{"compound": "In-As bond breaking by OH⁻(aq) in InAs modeled as an In(OH)2(H2O)-AsH2 cluster", "system": "hydrolytic pathway, 1 M etchant, 2 added explicit waters", "method": "ωB97M-V/SMD//B3LYP-D4", "remark": "this method missed its lab check; includes the metal's uptake of water; the metal may hold too few waters", "Gibbs energy change ΔG for forming the prereaction complex from the separated reactants at 25 °C [kJ/mol]": -44.2, "Int free energy relative to the separate reactants at 25 °C (bond broken, no new non-water group on the metal) [kJ/mol]": 53.7, "ΔG‡(TS2, H transfer) measured from the separated reactants at 25 °C [kJ/mol]": 67.5, "ΔG of the product complex vs. separated reactants (25 °C) [kJ/mol]": 0.7}
{"compound": "reaction Mo((CH3)3CN)2(N(CH3)2)2(g) + 2 SiH2I2(g) → MoSi2(s) + 2 CH3C(CH2)CH3(g) + 2 CH3NCH2(g) + 4 H2(g) + 2 I2(g) + N2(g)", "method": "rev-vdW-DF2", "remark": "this method missed its lab check, putting depositions too far uphill", "reaction energy (electronic) [eV]": 4.86, "free energy change of the reaction at 200 °C, 1 bar of each gas [eV]": -1.08, "free energy change of the reaction at 300 °C, 1 bar of each gas [eV]": -2.14, "free energy change of the reaction at 400 °C, 1 bar of each gas [eV]": -3.20}
{"compound": "O-vacancy defect near the interface between HfSiO4 and Si(001)", "system": "2.7 Å into the amorphous HfSiO4 from interface 1, the upper (001) face of Si against HfSiO4, total charge 0, reaction: the O vacancy + H2 → 2 H on its cations", "method": "r2SCAN+rVV10", "remark": "one path at one site in one model; the end differs between HSE06 and r2SCAN; not checked against measurements", "formation energy of the final state from the neutral site and gas-phase H2 [eV]": -0.44}
{"compound": "hydroxylated monoclinic ZrO2 (-111) with a bridging OH density of 4.5 nm⁻²", "system": "reaction O-H* + ZnEt2 → O-ZnEt* + C2H6 (first ligand exchange), calculated in a cell of 1.33 square nanometers", "method": "HSE06-D3(BJ)//r2SCAN+rVV10", "remark": "not checked against measurements; includes a rearrangement of the surface", "E_ads before reaction (negative = bound) [eV]": -1.70}